gaseous MoO(CH3O)(OH)Cl2
functional: ωB97X-D3(BJ)
dipole moment: 2.84 D

an isolated pair of neutral F and Ta atoms, lowest electronic state found, positive if the Ta end is positive
functional: scalar-relativistic r2SCAN
dipole moment (0.2 Å apart): -2.64 D
dipole moment (0.25 Å apart): -3.52 D
dipole moment (0.3 Å apart): -3.16 D
dipole moment (0.35 Å apart): 0.43 D
dipole moment (0.4 Å apart): 1.27 D
dipole moment (0.45 Å apart): 1.42 D

gaseous SeHBr, name: bromohydridoselenium
functional: ωB97M-V without VV10//ωB97X-D3(BJ)
dipole moment: 1.16 D

gaseous MnC12H29N3, the monomer of Mn2(C8H19N2)2(NEt2)2 (C8H19N2 has SMILES CC[N-]C(C)(C)CN(C)C), from the crystal with space group P-1, 2 formula units per primitive cell
functional: rev-vdW-DF2
remark: the crystal's bond lengths may be wrong, to judge by measurements
dipole moment: 2.81 D

gaseous Ir(dmap)3, dmap: 1-dimethylamino-2-propoxo
functional: PBE0-D3(BJ)
dipole moment: 6.95 D
HOMO energy: -4.51 eV
calculated HOMO-LUMO gap: 4.08 eV
zero-point energy: 1373.7 kJ/mol
standard entropy at 298 K: 674 J/(mol K)
harmonic wavenumber of the strongest infrared band: 3030 cm-1

gaseous SnCl3(NMe2)
functional: PBE0-D3(BJ)
dipole moment: 2.88 D
HOMO energy: -7.18 eV
calculated HOMO-LUMO gap: 4.82 eV
zero-point energy: 224.5 kJ/mol
standard entropy at 298 K: 442 J/(mol K)
harmonic wavenumber of the strongest infrared band: 2990 cm-1

gaseous Cu2(C6H10)2(C2O4) (C6H10 has SMILES CCC#CCC, C2O4 has SMILES O=C([O-])C(=O)[O-]), from the crystal with space group P21/c, 2 formula units per primitive cell
functional: rev-vdW-DF2
dipole moment: 0.18 D
lowest harmonic wavenumber: 18 cm-1
mean Cu-O bond length: 1.981 Å
mean Cu-C bond length: 1.932 Å

pair of neutral Zn and Tl atoms in vacuum, lowest electronic state found, positive if the Tl end is positive
functional: scalar-relativistic r2SCAN
dipole moment (0.35 Å apart): -0.05 D
dipole moment (0.4 Å apart): -2.61 D
dipole moment (0.45 Å apart): -4.30 D
dipole moment (0.5 Å apart): -4.74 D
dipole moment (0.6 Å apart): -3.36 D
dipole moment (0.7 Å apart): -2.31 D

an isolated pair of neutral Cl and Cu atoms, lowest electronic state found, positive if the Cu end is positive
functional: scalar-relativistic r2SCAN
dipole moment (1.1 Å apart): 2.14 D
dipole moment (1.2 Å apart): 2.48 D
dipole moment (1.3 Å apart): 2.73 D
dipole moment (1.4 Å apart): 2.93 D
dipole moment (1.5 Å apart): 3.12 D
dipole moment (1.6 Å apart): 3.32 D

gaseous Pd(OH)2, name: dihydroxopalladium
functional: ωB97M-V without VV10//ωB97X-D3(BJ)
dipole moment: 0.00 D

gaseous SnH3Ph
functional: PBE0-D3(BJ)
dipole moment: 0.80 D
HOMO energy: -7.38 eV
calculated HOMO-LUMO gap: 6.77 eV
zero-point energy: 290.0 kJ/mol
standard entropy at 298 K: 379 J/(mol K)
harmonic wavenumber of the strongest infrared band: 1934 cm-1

gaseous BMe2F, name: fluorodimethylborane
functional: ωB97M-V without VV10//ωB97X-D3(BJ)
dipole moment: 1.38 D

gaseous [Ag(NMe2)]2
functional: PBE0-D3(BJ)
dipole moment: 0.01 D
HOMO energy: -5.37 eV
calculated HOMO-LUMO gap: 3.66 eV
zero-point energy: 427.0 kJ/mol
standard entropy at 298 K: 457 J/(mol K)
harmonic wavenumber of the strongest infrared band: 2940 cm-1

pair of neutral S and K atoms in vacuum, lowest electronic state found, positive if the K end is positive
functional: scalar-relativistic r2SCAN
dipole moment (1 Å apart): 0.89 D
dipole moment (1.1 Å apart): 1.18 D
dipole moment (1.2 Å apart): 1.21 D
dipole moment (1.3 Å apart): 0.99 D
dipole moment (1.4 Å apart): -0.06 D
dipole moment (1.5 Å apart): 0.76 D

gaseous GaMe2(NCO)
functional: PBE0-D3(BJ)
dipole moment: 3.91 D
HOMO energy: -7.77 eV
calculated HOMO-LUMO gap: 6.75 eV
zero-point energy: 223.0 kJ/mol
standard entropy at 298 K: 397 J/(mol K)
harmonic wavenumber of the strongest infrared band: 2346 cm-1

gaseous SiEt(OMe)3
functional: PBE0-D3(BJ)
dipole moment: 1.09 D
HOMO energy: -7.84 eV
calculated HOMO-LUMO gap: 7.66 eV
zero-point energy: 510.4 kJ/mol
standard entropy at 298 K: 491 J/(mol K)
harmonic wavenumber of the strongest infrared band: 1147 cm-1